We ran r2SCAN+rVV10 on In-substituted AlN in the layered hexagonal phase, kept flat, with In at 4.17% cation-site occupancy (zero stress, one Al46In2N48 special quasirandom structure (SQS)) (remark: not checked against measurements) and found that its energy relative to the wurtzite phase is 246.5 meV per formula unit. We ran r2SCAN+rVV10 on zinc-blende AlN co-doped with 8.33% Ca on the cation sublattice and 8.33% O on the anion sublattice (zero stress, one Al44Ca4N44O4 special quasirandom structure (SQS)) (remark: not checked against measurements) and found that its energy relative to the wurtzite phase is 47.1 meV per formula unit.